According to transition-state theory on rev-vdW-DF2//r²SCAN+rVV10 (no better than guessing on published processes), the initial uptake of tricarbonyl(trimethylenemethane)ruthenium after the inhibitor trimethylamine (100 Pa; a layer with a one-molecule gap in each cell wherever it stays) on uncovered Ru(0001) compared with a SiOCH surrogate, methylated amorphous SiO₂ carrying 2.8 Si-bound CH₃ and 1.4 OH per nm² (under 10 Pa of precursor) (remark: this method missed its lab check on sticking probabilities; first steps on ideal surfaces, not a film's selectivity; one patch of a glass that a learned potential made; the limits are for a further step that takes 1 s or no time; the slab may have a lower form; this approach missed its lab check on selectivity; uptake on Ru(0001) is rough; uptake on SiOCH may be too low) has a lower bound on log10 of the ratio of uptake rates, Ru(0001) to SiOCH, at 250 °C of 7.0, a lower bound on log10 of the ratio of uptake rates, Ru(0001) to SiOCH, at 350 °C of 5.9, a maximum log10 ratio of uptake rates, Ru(0001) over SiOCH, at 250 °C (upper bound) of 9.4 and a maximum log10 ratio of uptake rates, Ru(0001) over SiOCH, at 350 °C (upper bound) of 10.0.